LDA run on SrMgNBr (R-3m) (remark: without LO-TO splitting) finished: top zone-centre optical mode = 520 cm-1
r2SCAN run on AgGeSb (No. 186) (remark: without LO-TO splitting) finished: top zone-centre optical mode = 175 cm-1
LDA run on MgLaAgIn (No. 216) (remark: without LO-TO splitting) finished: top zone-centre optical mode = 180 cm-1
PET-OMat-S (machine-learned potential) run on MgZn4Se3Te2 (No. 160), -1% biaxial strain in the (0001) plane (remark: without LO-TO splitting) finished: top zone-centre optical mode = 312 cm-1
PBEsol run on NiAuAl2 (No. 160) (remark: without LO-TO splitting) finished: top zone-centre optical mode = 356 cm-1
rVV10 run on GeBi2Se4 (R-3m) (remark: without LO-TO splitting) finished: top zone-centre optical mode = 173 cm-1
PBEsol run on In4SnO8 (No. 12), -0.8% uniaxial strain along [001] (remark: without LO-TO splitting) finished: top zone-centre optical mode = 690 cm-1
r2SCAN run on In6GaAs7 (R3m) (remark: without LO-TO splitting) finished: top zone-centre optical mode = 253 cm-1
rVV10 run on Sn2HgO2Cl2 (No. 12) (remark: without LO-TO splitting) finished: top zone-centre optical mode = 464 cm-1
PET-MAD-S 1.6 (machine-learned potential) run on IrAg2CuAl4 (No. 156), +1.6% uniaxial strain along [11-20] (remark: without LO-TO splitting) finished: top zone-centre optical mode = 367 cm-1
PBEsol run on BaSrZn2SiGe (No. 156) (remark: without LO-TO splitting) finished: top zone-centre optical mode = 271 cm-1
PBEsol run on B3GaAlSb5 (No. 160) (remark: without LO-TO splitting) finished: top zone-centre optical mode = 568 cm-1